DFT results

According to LAK on r2SCAN geometries, an O atom (bonded to 1 In, 1 Ga and 1 Zn; 3.10 Å from the defect) at an O vacancy holding one H (charge +1; as H on metal; the missing O was bonded to 1 Ga and 2 Zn; nearest metals Zn at 1.8 Å, Zn at 2.6 Å, Ga at 3.5 Å, Zn at 3.6 Å and Zn at 3.6 Å) in InGaZnO4 (amorphous) (remark: such values missed their lab check; a learned potential made the glass; includes a lasting rearrangement of the glass) has a ¹⁷O NMR quadrupolar coupling parameter C_Q of 4.36 MHz.